First-principles data

crystal & symmetry & case & functional & remark & result \\
\hline
3C-silicon carbide & F4̄3m & Vac_C–N_C, in the most stable geometry along its diffusion pathway & DFT (PBEsol) & a rival form or path lies close; not checked against measurements & lowest diagonal component of the elastic dipole tensor in its principal axes, for charge state +1 and a Fermi level at the valence band edge (positive if it swells the crystal) -14.8 eV; P_2 (principal elastic dipole components ordered P_1 ≤ P_2 ≤ P_3, positive = expansive), q = +1, E_F = E_VBM -12.6 eV; largest principal value of the elastic dipole tensor in charge state +1 with the Fermi level at the VBM (positive for lattice expansion) 6.4 eV \\
monoclinic ZrO2 & P21/c & interstitial Si, in the lowest form on its migration path & DFT (PBEsol) & not checked against measurements & lowest diagonal component of the elastic dipole tensor in its principal axes, for charge state +4 and a Fermi level at the valence band edge (positive if it swells the crystal) -1.8 eV; P_2 (principal elastic dipole components ordered P_1 ≤ P_2 ≤ P_3, positive = expansive), q = +4, E_F = E_VBM 7.9 eV; largest principal value of the elastic dipole tensor in charge state +4 with the Fermi level at the VBM (positive for lattice expansion) 21.1 eV \\